{"formula": "As2TeSe2", "sg": "R3m, no. 160", "xc": "r²SCAN and r²SCAN+rVV10", "ordinary index of refraction n_o (E ⊥ c)": 6.183, "refractive index for polarisation parallel to the c-axis": 4.232}
{"formula": "WMoSe4", "sg": "Cmm2, no. 35", "xc": "r²SCAN and r²SCAN+rVV10", "n (E ∥ a)": 3.885, "n (E ∥ b)": 2.473, "refractive index for polarisation parallel to the c-axis": 3.855}
{"formula": "LaAg2BiO2Se2", "sg": "P4mm", "xc": "r²SCAN", "ordinary index of refraction n_o (E ⊥ c)": 3.060, "refractive index for polarisation parallel to the c-axis": 2.866}
{"formula": "InSbSe", "sg": "Cm, no. 8", "xc": "r²SCAN", "refractive index with the optical electric field at polar angle 14° from the z-axis and azimuthal angle 180° from the x-axis": 3.183, "n (E ∥ b)": 3.511, "refractive index with the optical electric field at polar angle 76° from the z-axis and azimuthal angle 0° from the x-axis": 3.692}
{"formula": "NbO2F", "sg": "Ima2, no. 46", "xc": "r²SCAN", "n (E ∥ a)": 2.085, "n (E ∥ b)": 1.869, "refractive index for polarisation parallel to the c-axis": 2.201}
{"formula": "Ag2CdSiTeS3", "sg": "Cm, no. 8", "xc": "r²SCAN", "n (E ∥ b)": 2.531, "refractive index with the optical electric field at polar angle 42° from the z-axis and azimuthal angle 180° from the x-axis": 2.575, "refractive index with the optical electric field at polar angle 48° from the z-axis and azimuthal angle 0° from the x-axis": 2.646}
{"formula": "In2Se3", "sg": "Cc, no. 9", "xc": "r²SCAN and r²SCAN+rVV10", "n (E ∥ b)": 2.625, "refractive index with the optical electric field at polar angle 73° from the z-axis and azimuthal angle 0° from the x-axis": 2.626, "refractive index with the optical electric field at polar angle 17° from the z-axis and azimuthal angle 180° from the x-axis": 2.691}
{"formula": "SrSnTa2O7", "sg": "I-4m2, no. 119", "xc": "r²SCAN", "ordinary index of refraction n_o (E ⊥ c)": 2.230, "refractive index for polarisation parallel to the c-axis": 2.276}
{"formula": "CuMgInTe3", "sg": "Cm, no. 8", "xc": "r²SCAN", "n (E ∥ b)": 2.884, "refractive index with the optical electric field at polar angle 89° from the z-axis and azimuthal angle 180° from the x-axis": 2.906, "refractive index with the optical electric field at polar angle 1° from the z-axis and azimuthal angle 0° from the x-axis": 2.934}
{"formula": "Ca3MoN4", "sg": "Pmn21, no. 31", "xc": "r²SCAN", "n (E ∥ a)": 2.245, "n (E ∥ b)": 2.202, "refractive index for polarisation parallel to the c-axis": 2.238}
{"formula": "MgBeSn2As4", "sg": "I-4, no. 82", "xc": "r²SCAN", "ordinary index of refraction n_o (E ⊥ c)": 3.312, "refractive index for polarisation parallel to the c-axis": 3.306}
{"formula": "Ag3AsSe3", "sg": "R3c", "xc": "r²SCAN", "ordinary index of refraction n_o (E ⊥ c)": 3.108, "refractive index for polarisation parallel to the c-axis": 2.732}